Computed values

formula; system; theory; remark; ¹¹⁵In quadrupolar coupling constant C_Q [MHz]
low-density a-InGaZnO4 model with ρ = 5.53 g·cm⁻³; "In atom (bonded to 6 O; to 5 O without the defect; 2.79 Å from the defect) at interstitial H (charge -1; as a hydroxyl; nearest metals Zn at 2.4 Å, Ga at 2.5 Å, In at 2.5 Å, In at 2.8 Å and Ga at 3.2 Å)"; HSE06 on r2SCAN geometries; "such values missed their lab check, which had only other elements; a learned potential made the glass; metals trap two of the electrons, and in HSE06 such forms are almost never as stable as charge +1; includes a lasting rearrangement of the glass"; -294